Calculated properties

Q: What does r2SCAN meta-GGA give for tetragonal Sc-Ti-Rh compound ScTi<sub>2</sub>Rh<sub>3</sub> in #123?
A: The theoretical band gap is 0.00 eV.

Task: estimate the r2SCAN+rVV10 shifted to the HSE06 gap result for C7H5O2I in P21.
Answer: refractive index at long wavelengths 2.04, electronic permittivity 4.15, refractive index at 589 nm 2.20, birefringence at long wavelengths 0.549, birefringence at 589 nm 0.685 and Abbe number 6.3

Q: What does r2SCAN+rVV10 give for tetragonal K<sub>2</sub>BaNp<sub>2</sub>S<sub>7</sub> (potassium barium neptunium sulfide) in #139?
A: The quadrupole coupling size (Ba) is 7.47 MHz and the highest NQR line (Ba) is 3.79 MHz.

Task: estimate the HSE06 hybrid DFT result for SrCa7Mn6Ti2O20 in P1.
Answer: theoretical gap of one spin 2.90 eV

Q: What does r2SCAN meta-GGA give for tetragonal Ca-In-Sn compound Ca<sub>3</sub>In<sub>12</sub>Sn in #123?
A: The plasma frequency is 5.31 eV, the rms Fermi velocity is 8.25 ×10⁵ m/s, the resistivity times mean free path is 15.3 ×10⁻¹⁶ Ω m², the lowest plasma frequency is 4.12 eV, the highest plasma frequency is 5.81 eV and the resistivity times mean free path along best axis is 13.1 ×10⁻¹⁶ Ω m².

Q: What does r2SCAN meta-GGA give for monoclinic IrVO<sub>5</sub> (iridium vanadium oxide) in #15?
A: The field gradient Vzz (V) is -2.99 ×10²¹ V/m², the field gradient's asymmetry (V) is 0.73, the quadrupole coupling size (V) is 3.76 MHz and the highest NQR line (V) is 0.760 MHz.

Task: estimate the r2SCAN meta-GGA result for tetragonal Ti-W-Rh compound Ti<sub>2</sub>W<sub>2</sub>Rh in #139.
Answer: bulk modulus 226 GPa

Task: estimate the r2SCAN meta-GGA result for tetragonal Zr-Au-Ga compound Zr<sub>2</sub>AuGa in #123.
Answer: site moments (Zr) 0.14 μB

Task: estimate the r2SCAN meta-GGA result for monoclinic Y<sub>4</sub>AuPSe<sub>2</sub> in #10.
Answer: interband ε2 (0.5 eV) 47, interband ε2 (0.75 eV) 35, interband ε2 (1 eV) 18, interband ε2 (1.25 eV) 10, interband ε2 (1.5 eV) 8.0 and interband ε2 (2 eV) 4.9

Task: estimate the r2SCAN+U result for Na2HgMnCl6 in P21/c.
Answer: mean Bader charge (Na) 0.90 e, mean Bader charge (Hg) 0.97 e, mean Bader charge (Mn) 1.47 e and mean Bader charge (Cl) -0.70 e

Task: estimate the r2SCAN shifted to the HSE06 gap result for Hf₂Pt₂AlBi in #122.
Answer: refractive index at long wavelengths 4.05, electronic permittivity 16.4, refractive index at 589 nm 5.37, birefringence at long wavelengths 0.019, birefringence at 589 nm 0.227 and onset of direct absorption at 1 per μm 1.62 eV

Q: What does r2SCAN meta-GGA give for tetragonal Cr-Fe-Rh compound Cr<sub>3</sub>FeRh<sub>4</sub> in #139?
A: The log moment slope with log volume is 1.13 and the hydrostatic bulk modulus is 190 GPa.

Q: What does r2SCAN meta-GGA give for orthorhombic Mo-Rh-Ir compound Mo<sub>2</sub>RhIr in #25?
A: The permittivity at 633 nm (ε1) is 13 and the permittivity at 633 nm (ε2) is 30.

Task: estimate the r2SCAN+rVV10 result for Tl4Pm3BiS8 in R-3m.
Answer: energy of formation -1.40 eV/atom

Q: What does r2SCAN meta-GGA give for monoclinic Y-Ni-In compound Y<sub>4</sub>Ni<sub>2</sub>In<sub>5</sub> in #10?
A: The interband ε2 (0.5 eV) is 80, the interband ε2 (0.75 eV) is 44, the interband ε2 (1 eV) is 34, the interband ε2 (1.25 eV) is 27, the interband ε2 (1.5 eV) is 21 and the interband ε2 (2 eV) is 15.

Q: What does r2SCAN meta-GGA give for tetragonal Cr-Ir compound Cr<sub>5</sub>Ir in #123?
A: The mean Bader charge (Cr) is 0.24 e and the mean Bader charge (Ir) is -1.22 e.

Q: What does r2SCAN+U give for orthorhombic Ba<sub>2</sub>Sr<sub>2</sub>La<sub>2</sub>Cu<sub>6</sub>O<sub>13</sub> in #42?
A: The largest spin moment within a sphere is 0.60 μB, the mean spin splitting in the top 1 eV of filled states is 0.006 eV, the mean spin splitting in the bottom 1 eV of empty states is 0.001 eV and the best other order less best altermagnet is 0.4 meV per magnetic atom.

Q: What does r2SCAN meta-GGA give for orthorhombic Mn-Rh-Pt-Cu compound MnRhPtCu in #47?
A: The net moment is 0.00 μB/atom.

Task: estimate the r2SCAN+rVV10 result for CH5MnO4P in Pnma.
Answer: electron mass within layers 0.52 m_e, electron density of states mass 0.53 m_e, effective density of conduction states at 300 K 9.7e+18 per cm³, distance to the next conduction band of its spin 0.28 eV, hole mass 20 m_e and hole mass within layers 16 m_e

Q: What does r2SCAN meta-GGA give for tetragonal Sc<sub>2</sub>BiN (scandium bismuth nitride) in #129?
A: The resistivity times mean free path along worst axis is 108 ×10⁻¹⁶ Ω m².

Task: estimate the r2SCAN meta-GGA result for fluorite-type LaH2 in Fm-3m.
Answer: interband ε2 (0.5 eV) 0.00, interband ε2 (0.75 eV) 0.00, interband ε2 (1 eV) 0.00, interband ε2 (1.25 eV) 0.00, interband ε2 (1.5 eV) 0.23 and interband ε2 (2 eV) 11

Task: estimate the r2SCAN+rVV10 shifted to the HSE06 gap result for monoclinic K<sub>2</sub>CaNpSe<sub>4</sub> (potassium calcium neptunium selenide) in #10.
Answer: refractive index at 589 nm (at 35° from c) 2.27, refractive index at 589 nm (along b) 2.51 and refractive index at 589 nm (at 17° from a) 2.54

Q: What does r2SCAN+rVV10 give for triclinic C<sub>7</sub>H<sub>14</sub>ClN<sub>10</sub>O<sub>6</sub>Sm in #2?
A: The nearest neighbours (H–Cl) is 2.16 Å and the nearest neighbours (Sm–O) is 2.30 Å.

Q: What does r2SCAN meta-GGA give for cubic Nb-Mo compound Nb<sub>3</sub>Mo<sub>13</sub> in #221?
A: The mean Bader charge (Nb) is 0.67 e and the mean Bader charge (Mo) is -0.15 e.